At the LDA level, CdMgO4Zn2 [Pmm2, orthorhombic] (-1% biaxial strain in the (100) plane) shows a lowest q = 0 optical phonon frequency ν_opt (minus sign if imaginary) of 69.15 cm^-1.
According to PET-MAD-S 1.6+D3(BJ) (machine-learned potential), Cd3HgS2Se2 [Pmm2, orthorhombic] has a lowest q = 0 optical phonon frequency ν_opt (minus sign if imaginary) of 22.20 cm^-1.